Computed values

Formula; Case; Functional; Remark; Molecular adsorption energy (negative if bound) [eV]
amorphous Si3N4 surface with 4.3 NH2 nm⁻² and 4.3 NH nm⁻²; "tricarbonyl(trimethylenemethane)ruthenium adsorbed on a full inhibitor layer of benzenethiol (bound by PhSH + NH2* → C6H5S* + NH3; 3.4 per nm²), less one molecule per cell,, 1.16 nm² cell"; ωB97M-V//r2SCAN+rVV10; "not checked against measurements; one patch of a glass that a learned potential made; the slab has a lower form"; -0.61
amorphous SiO2 with 4.1 OH/nm²; "MoCl5 adsorbed on a full inhibitor layer of pivalic acid (bound by tBuCOOH + OH* → C5H9O2* + H2O; 2.8 per nm²), less one molecule per cell,, 1.45 nm² cell"; rev-vdW-DF2//r2SCAN+rVV10; "not checked against measurements; one patch of a glass that a learned potential made; the slab has a lower form"; -0.87